Simulation summary

| Compound | Case | Functional | Remark | Result |
|---|---|---|---|---|
| interfacial Ru in the Ir(111)/N-TiN(111) coincidence interface (N-terminated TiN) | 1.02 nm² of interface per solute atom, surface cell ratio 16:13, relative rotation 13.9°, residual TiN strain 0.8% / 0.8% | RPBE | not checked against measurements; an idealized interface, with no sites tried inside the TiN | segregation energy from a substitutional site in bulk Ir (negative if bound) (most stable site) 0.06 eV |
| Mo at the coincidence interface of Ir(111) with Al-terminated α-Al2O3(0001) | substituting on the most open Ir site, one solute atom per 0.77 nm², matched at 3:1 surface cells, rotated by 30°, Al2O3 strained by -1.1% and -1.1% | r2SCAN meta-GGA | not checked against measurements; an idealized interface, with no sites tried inside the Al2O3; the cell's two interfaces act on each other across the thin layer | segregation energy from a substitutional site in bulk Ir (negative if bound) 0.43 eV |
| Ir Σ5 (001) twist GB (fcc) with Mg | replacing Ir at the most compressed boundary site, coverage of one solute atom per 0.74 nm² | r2SCAN meta-GGA | this method missed its lab check | segregation energy from a substitutional site in bulk Ir (negative if bound) 0.02 eV |
| Ru at the coincidence interface of Ir(111) with bcc Ta(110) | substituting on the most compressed Ir site, one solute atom per 0.77 nm², matched at 6:5 surface cells, rotated by 19.5°, Ta strained by 0.8% and -1.3% | r2SCAN meta-GGA | not checked against measurements; an idealized interface, with no sites tried inside the Ta | segregation energy from a substitutional site in bulk Ir (negative if bound) 0.05 eV |
| Zn at the Ir/TaN coincidence phase boundary, (111) plane of Ir against the Ta-terminated (0001) plane of WC-type TaN | 1.02 nm² of interface per solute atom, surface cell ratio 16:13, relative rotation 13.9°, residual TaN strain 2.7% / 2.7% | RPBE | not checked against measurements; an idealized interface, with no sites tried inside the TaN | segregation energy from a substitutional site in bulk Ir (negative if bound) (most stable site) -0.25 eV |
| Ti at the Ir(111)/bilayer graphene coincidence interface | interfacial area of 0.83 nm² per solute, 13:16 surface-cell matching, rotated 13.9°, strains of -0.5% and -0.5% applied to the graphene | rev-vdW-DF2 | not checked against measurements; an idealized interface, with no sites tried inside the graphene | segregation energy from a substitutional site in bulk Ir (negative if bound) (most stable site) -0.48 eV |
| Ti segregated to the coincidence interface between Ir(111) and N-terminated wurtzite AlN(000-1) | 0.77 nm² of interface per solute atom, surface cell ratio 4:3, relative rotation 30°, residual AlN strain 1% / 1% | DFT (PBEsol) | not checked against measurements; an idealized interface, with no sites tried inside the AlN | segregation energy from a substitutional site in bulk Ir (negative if bound) (most stable site) -0.66 eV |